Pb$_{4}$SSe$_{2}$Te (110) [P4/mmm], 15.4 Å slab by optPBE-vdW => electron affinity 4.02 eV
In$_{7}$P$_{5}$Sb$_{2}$ [Cm], Zn on the In site (site 6 of 7), substitution level 1/21 by HISS => computed widest gap near the Fermi level 0.219 eV, computed gap between filled and empty levels 0.000 eV
CuIrS2 [C2/m], (100) surface, 17.5 Å film by HLE16 => electron affinity 3.81 eV
RuLiO$_{3}$ [Pnma] by PBEsol => elastic Debye temperature 643.8 K
PtTiSe$_{4}$, Ta on the Ti site in a sheet, substitution level 1/6 by vdW-DF3-opt1 (remark: doubtful: it includes the strain energy of another functional's geometry) => substitution energy 1.29 eV
AlCu$_{2}$Ag (100) [Pmmn], 8.6 Å slab by r2SCAN => mean distance to the nearest neighbour 2.588 Å, distance between the film's outermost nuclei 6.644 Å, shortest distance between two atoms 2.540 Å
heterogenite (HCoO$_{2}$) [R$\bar{3}$m] by r²SCAN+rVV10 => computed band gap 1.68 eV
Pt$_{2}$ScY [Fm$\bar{3}$m], Hf on the Sc site, substitution level 1/8 by PBEsol => density of states within about 0.4 eV of the Fermi level 0.622 states/eV per atom
2H delafossite AlCuO$_{2}$, Mn on the Al site, substitution level 1/8 by PBEsol+DMFT => largest lasting moment of a d shell in the paramagnet 3.888 μB, largest instantaneous moment of a d shell 3.962 μB
Cu$_{3}$Ag$_{2}$Pt [Pmmm], Zn on the Ag site, substitution level 1/12 by PET-MAD-S 1.6 (machine-learned potential) => substitution energy -1.04 eV
BiAg$_{5}$Mg$_{4}$ [P4/mmm], Pb on the Bi site, substitution level 1/4 by r2SCAN => lattice constant a 3.373 Å, change in volume per atom -0.153 %
Ga$_{2}$InS$_{4}$ [Pm] by r²SCAN+D3(BJ) => formation energy -0.72 eV per atom
CrTiC$_{2}$ [P6$_{3}$/mmc], Si on the C site, substitution level 1/16 by LDA => density of states within about 0.4 eV of the Fermi level 0.379 states/eV per atom
SnAg$_{5}$ [C2/m] by PET-OMat-S (machine-learned potential) => shear modulus (Hill average) 15.51 GPa, Young's modulus (Hill average) 43.71 GPa, Poisson's ratio (Hill average) 0.409, longitudinal speed of sound in a polycrystal 3.232 km/s, transverse speed of sound in a polycrystal 1.267 km/s, elastic Debye temperature 160.6 K
InTi$_{2}$Hf$_{3}$ (010) [Cmmm], 19.8 Å slab by r2SCAN => work function 4.01 eV
SnZrS$_{3}$Se [Pmn2$_{1}$], 2D form, 5-layer-thick film by LDA (remark: doubtful) => ionization energy 6.41 eV